First-principles data

r2SCAN ΔSCF on r2SCAN+rVV10 geometries predicts that a C atom (in C4H12HfO4; bonded to 3 H and O; C-O 1.40 Å; one of 3 alike) of reacted Hf(OMe)4 (split into C3H9HfO3 (on O) and CH3O (on Si)) on amorphous SiO2 with 4.1 F per nm² (coverage 0.69 per nm²) (remark: not checked against measurements; one small patch, and a learned potential made the glass; the surface is metastable, as it has a lower form; other products may be lower) has a C 1s binding energy shift relative to C bonded to 3 H and O in gas-phase Hf(OMe)4 of -0.07 eV, an initial-state part of the C 1s shift (relative to C bonded to 3 H and O in gaseous Hf(OMe)4) of 0.58 eV and a final-state (screening) part of the C 1s shift (relative to C bonded to 3 H and O in gaseous Hf(OMe)4) of -0.65 eV.